Computed values

r2SCAN predicts that Ca2CuF8La in I4/mmm has a heat of formation of -3.73 eV per atom.
HSE06 gives Ag2CdS4Si in I-42m a heat of formation of -0.56 eV per atom.